Calculated properties

According to r2SCAN, an In atom (bonded to 5 O; 3.81 Å from the defect) at interstitial H (charge -1; as a hydroxyl; nearest metals In at 2.6 Å, In at 2.6 Å, In at 2.7 Å, Ga at 3.1 Å and In at 3.1 Å) in amorphous 4:1:1 indium-gallium-zinc oxide (remark: not checked against measurements; a learned potential made the glass; metals trap two of the electrons, and in HSE06 such forms are almost never as stable as charge +1; includes a lasting rearrangement of the glass; without the cell's charged background, about 0.2 eV higher per unit of positive charge; with the core hole its sign may differ) has an In 1s binding energy shift in the initial-state approximation, relative to the In mean in the pristine film of 0.15 eV and an In 1s binding energy shift without final-state effects, relative to the same atom in the absence of the defect of 0.02 eV.

According to r2SCAN, an In atom (bonded to 5 O; to 6 O without the defect; 2.56 Å from the defect) at an O vacancy (charge +2; the missing O was bonded to 2 In and 2 Zn; nearest metals In at 2.3 Å, In at 2.6 Å, Zn at 2.7 Å, Zn at 3.0 Å and Zn at 3.1 Å) in amorphous 2:1:3 indium-gallium-zinc oxide (remark: not checked against measurements; a learned potential made the glass; without the cell's charged background, about 0.2 eV higher per unit of positive charge; with the core hole its sign may differ) has an In 1s binding energy shift in the initial-state approximation, relative to the In mean in the pristine film of 0.13 eV and an In 1s binding energy shift without final-state effects, relative to the same atom in the absence of the defect of 0.50 eV.